DFT results

HSE06 run on rhombohedral Mn6SbO12 (space group R-3) finished: largest absolute integrated magnetization in any Mn atomic sphere = 3.32 μB
r2SCAN run on rhombohedral Y4MgAgAl2 (space group R-3m) finished: D(EF) = 0.73 per eV per atom
r²SCAN+rVV10 run on monoclinic Rb3AgU2Se6 (space group C2/m) finished: volume per atom = 30 A^3/atom
r²SCAN+rVV10 run on monoclinic Ni2PtTe6 (space group C2/m) (remark: metallic, and in good metals electrons carry most of the heat) finished: ratio of bulk modulus to shear modulus = 1.84, speed of longitudinal sound waves = 3.38 km/s, transverse sound velocity = 1.89 km/s, mean sound speed = 2.11 km/s, Debye temperature θD = 219 K, lower limit of lattice thermal conductivity = 0.49 W/mK
r2SCAN run on trigonal BaMg2FeH8 (space group P-3m1) finished: G = 42.9 GPa, Young modulus = 102 GPa, negative ratio of transverse to axial strain = 0.19, crystallographic density Dx = 3.37 g/cm3, B = 55.1 GPa, universal elastic anisotropy index = 0.16
r2SCAN run on orthorhombic SrCa2Ir (space group Pnma) finished: electric field gradient (EFG) Vzz at strontium nuclei = 5.80 ×10²¹ V/m², EFG asymmetry (Sr) = 0.76, modulus of the strontium nuclear quadrupole coupling e²Qq/h = 42.8 MHz, highest nuclear quadrupole resonance frequency of strontium = 6.79 MHz, electric field gradient (EFG) Vzz at calcium nuclei = 3.18 ×10²¹ V/m², EFG asymmetry (Ca) = 0.33
r2SCAN run on TiRhGa (space group P63/mmc) finished: optical absorption per unit volume of a small spherical particle in water between 400 and 700 nm = 15 μm²/μm³, optical absorption per unit volume of a small spherical particle in water between 700 and 1350 nm = 4.9 μm²/μm³
r²SCAN+rVV10 run on monoclinic Rb2TiTeSeS (space group C2/m) finished: mean Bader effective charge QB of Rb = 0.82 e, mean Bader effective charge QB of Ti = 1.66 e, mean Bader effective charge QB of Te = -1.05 e, mean Bader effective charge QB of Se = -1.09 e, mean Bader effective charge QB of S = -1.15 e
r2SCAN run on Ca2MnRh2 (space group Immm) finished: bulk modulus B = 78 GPa
r2SCAN run on orthorhombic Sc2Mg3Cu2 (space group Cmmm) finished: unscreened Drude plasma frequency ħω_p = 3.84 eV, lowest unscreened intraband plasma energy over electric-field directions = 2.87 eV, lowest plasmon energy ħω_pl = 12.31 eV, localized surface plasmon resonance quality factor −ε1/ε2 at 633 nm = 1.2, solar-weighted absorptance of an optically thick sample = 28 %, VLT (10 nm film) = 32 %
r2SCAN run on monoclinic Ba2LaHfO6 (space group C2/m) finished: bulk modulus B = 108 GPa
r2SCAN run on cubic HfBe13 (space group Fm-3c) finished: 5d-projected local density of states at the Fermi level per eV per hafnium atom = 0.77